First-principles data

- Ba2ZnMoO6 (Fm-3m), Mo on Zn's site: r2SCAN with HSE06 band edges unpaired electrons (charge +4) 0.00, unpaired electrons (charge +3) 1, unpaired electrons (charge +1) 3
- perovskite SrBiO$_3$, neutral O vacancy defect, Wyckoff 4e, x = 0.23, y = 0.69, z = 0.45, oxygen-rich growth conditions: DFT (r2SCAN) change of net moment 0.0 μB
- calcium fluoride (CaF$_2$), Ca vacancy diffusion, fluorite-type, 2- charge state: RPA+ on r2SCAN's orbitals (remark: not checked against measurements) migration barrier (one hop, over the shortest distance, 3.85 Å) 2.31 eV
- scandium monosilicide (ScSi) (Pnma, orthorhombic), (001) face, top layer Sc, then Si: DFT (r2SCAN) tensile surface stress averaged over directions 0.6 N/m
- Sc$_3$Mg$_2$In (P$\bar{3}$m1, trigonal), (0001) face, top layer a half layer of Mg, then Sc: DFT (r2SCAN) work function 3.33 eV
- 1T-hafnium diselenide (P$\bar{3}$m1, trigonal), Br dopant on a Se site, under the most favorable growth conditions for the defect: r2SCAN+rVV10 with HSE06 band edges formation energy with Fermi level in mid gap -0.37 eV
- Sr$_3$CuFe$_2$O$_8$ (Pmmm, orthorhombic), (100) face, top layer CuFe$_2$O$_6$, then Sr$_3$O$_2$: DFT (r2SCAN) work function 6.13 eV
- Ta6O13(TeO3)2 (P63/m), O vacancy, site 12i at 0.06 0.63 0.56: r2SCAN+rVV10 with HSE06 band edges transition level above valence band (+2/0) 2.48 eV, transition level below conduction band (+2/0) 1.85 eV
- MgH$_2$Se$_2$O$_8$ (P2$_1$/c, monoclinic), (001) face, top layer a half layer of Mg, then O, from the bulk band edges: DFT (r2SCAN) electron affinity 4.76 eV
- BaMgBiF (P4/nmm, tetragonal), F vacancy defect, under the most favorable growth conditions for the defect: r2SCAN+rVV10 with HSE06 band edges formation energy with Fermi level in mid gap 0.34 eV
- potassium perbromate (KBrO$_4$) (Pnma, orthorhombic), (001) face, top layer O, then O and K: DFT (r2SCAN) outer atoms move out from slab middle (O) 0.02 Å
- cinnabar-type mercuric selenide, Se-on-Hg antisite defect, under the most favorable growth conditions for the defect: r2SCAN+rVV10 with HSE06 band edges (remark: further charges may be stable) formation energy with Fermi level in mid gap 0.76 eV
- orthorhombic silicon diselenide (Ibam, orthorhombic), Al dopant on a Si site, under the most favorable growth conditions for the defect: r2SCAN+rVV10 with HSE06 band edges (remark: further charges may be stable) formation energy with Fermi level at valence band top (charge +1) 1.37 eV, formation energy with Fermi level at valence band top (charge -1) 1.52 eV
- Rb2MoO2F4 (Ama2), Rb vacancy, site 4b at 0.25 0.05 0: r2SCAN with HSE06 band edges (remark: further charges may be stable) transition level above valence band (0/-1) 1.77 eV, transition level below conduction band (0/-1) 3.34 eV
- aluminium oxide (Al$_2$O$_3$) (C2/m, monoclinic), diffusion of the Hf$_{\mathrm{Al}}$-Vac$_{\mathrm{Al}}$ complex, θ-phase, 2- charge state: hybrid DFT (HSE06) migration barrier (along [0 1 0]) 2.46 eV, top of the highest hop in which the guest moves 1.95 eV
- WMo3Se4S4 (P3m1), (0001) surface, ending in Se over Mo, Se, Se, Mo, Se, S and W, from the bulk band edges: r2SCAN+rVV10 ionization potential 5.27 eV
- TmOsB$_4$ (Pbam, orthorhombic), (100) face, top layer B (out of TmOsB), then B, TmOs (out of TmOsB) and B: DFT (r2SCAN) tensile surface stress averaged over directions 1.6 N/m
- thallous carbonate (Tl$_2$CO$_3$) (C2/m, monoclinic), (001) face, top layer O, then Tl: r2SCAN+rVV10 surface energy 0.25 J/m2
- lithium gallium oxide (LiGaO$_2$) (Pna2$_1$, orthorhombic), (010) face, top layer LiGaO$_2$, then LiGaO$_2$, from the bulk band edges: hybrid DFT (HSE06) ionization potential 7.93 eV
- chalcopyrite AgInS2 (I-42d), (101) surface, ending in S over In and, on the other side, ending in Ag over S: DFT (r2SCAN) mean surface energy 0.43 J/m², mean tensile surface stress averaged over directions -0.1 N/m
- cubic scandium(III) oxide, Mo interstitial: DD-RSH-CAM (remark: further charges may be stable) transition level above valence band (+6/+5) 1.27 eV, transition level below conduction band (+6/+5) 6.02 eV, transition level above valence band (+5/+4) 1.80 eV, transition level below conduction band (+5/+4) 5.49 eV, transition level above valence band (+4/+3) 2.19 eV, transition level below conduction band (+4/+3) 5.09 eV
- wurtzite GaN (P63mc), As on N's site next to Sc on Ga's site: hybrid DFT (HSE06) binding energy (positive if they attract) (As_N(+1) + Sc_Ga(0) + h⁺ → As_N–Sc_Ga(+2)) -0.01 eV, binding energy (positive if they attract) (As_N(+1) + Sc_Ga(0) → As_N–Sc_Ga(+1)) -0.05 eV, binding energy (positive if they attract) (As_N(0) + Sc_Ga(0) → As_N–Sc_Ga(0)) -0.15 eV
- shandite Rh3Sn2S2 (R-3m), (10-11) surface, ending in half a plane of RhSn over S: DFT (r2SCAN) surface energy 1.03 J/m2
- spinel ZnSc$_2$S$_4$, vanadium dopant on a Zn site: hybrid DFT (HSE06) transition level above valence band (+1/0) 1.43 eV, transition level below conduction band (+1/0) 0.14 eV
- BaSn2O3 (C2/c), (010) surface, ending in 2 Sn over 2 O, from the bulk band edges: DFT (r2SCAN) electron affinity 2.44 eV
- YInO3 (P63cm), F on O's site, site 6c at 0.31 0 0.1: r2SCAN with HSE06 band edges transition level above valence band (+1/0) 3.53 eV, transition level below conduction band (+1/0) 0.03 eV
- 2H-MoS2 (P63/mmc), W on Mo's site next to a vacancy of S: hybrid DFT (HSE06) (remark: shallow levels aren't counted) highest stable charge 0 e, lowest stable charge -1 e
- CaLaGa$_3$S$_7$ (P2$_1$, monoclinic), S vacancy defect, on the 2a site, fractional coordinates 0.19, 0.0, 0.11: DD-RSH-CAM (remark: further charges may be stable) transition level above valence band (+2/0) 1.90 eV, transition level below conduction band (+2/0) 2.05 eV
- HgZn$_2$Se$_3$ (Cc, monoclinic), Tm dopant on a Hg site, under the most favorable growth conditions for the defect: r2SCAN+rVV10 with HSE06 band edges formation energy with Fermi level in mid gap 1.14 eV
- Ca$_3$ZrSi$_2$O$_9$ (P2$_1$/c, monoclinic), Si-on-Zr antisite defect, under the most favorable growth conditions for the defect: r2SCAN with HSE06 band edges (remark: further charges may be stable) formation energy with Fermi level in mid gap 2.20 eV
- yttrium oxyfluoride (YOF) (Pnma, orthorhombic), O vacancy defect, under the most favorable growth conditions for the defect: r2SCAN with HSE06 band edges formation energy with Fermi level in mid gap -0.64 eV
- CuRh$_{0.267}$In$_{0.733}$O$_2$ (R$\bar{3}$m, rhombohedral), configurationally random alloy: DFT (r2SCAN) mean nearest neighbour distances (In–O) 2.18 Å, mean nearest neighbour distances (Rh–O) 2.07 Å